crystal & symmetry & case & theory & result \\
\hline
La1 Pb2 Pd1 Si1 & I4mm & fixed LaPdGe$_2$Si cell & GGA-PBEsol & electronic DOS in a window of about ±0.2 eV centered on the Fermi energy 0.250 states/eV per atom \\
Cd2 Mg1 Te4 Zn1 & Cm & biaxial ε$_∥$ = -1.5%, (010) plane & r²SCAN & ΔE vs. the undeformed cell 3.313 meV/atom; avg. in-plane stress (+ = tension) -1.071 GPa \\
CsRbK2CdAs2 & R3m & - & MACE-MPA-0 (machine-learned potential) & B$_0$ 13 GPa \\
Ga1 Ge1 Ni5 & P4/mmm & - & GGA-PBEsol & lowest zone-center optical phonon frequency (negative if imaginary) 129.3 cm⁻¹ \\
ZnHg3Te4 & R3m & - & HSE & calculated direct band gap 0.286 eV \\
N1 P1 Pt1 & P2$_1$3 & - & GGA-PBEsol & aggregate compressional wave velocity V$_P$ 6.204 km/s; transverse sound velocity v$_t$ of the polycrystalline aggregate 3.520 km/s; Debye temperature (elastic) 507.7 K \\
Ir1 Pt1 Ta1 Zn1 & I$\bar{4}$m2 & - & r²SCAN & atomic volume 15.0 A^3/atom \\
Al1 In1 Mg1 S1 Se3 & P1 & - & GGA-PBEsol & G$_{VRH}$ 16.08 GPa; Hill Young's modulus E$_H$ 41.38 GPa; maximum zone-centre vibrational frequency of the computational cell 416.0 cm⁻¹; mixing enthalpy with respect to I$\bar{4}$ MgInAlSe$_4$ and I$\bar{4}$ MgInAlS$_4$ 2.080 meV/atom; Poisson's ratio (Hill) 0.287; aggregate compressional wave velocity V$_P$ 3.675 km/s \\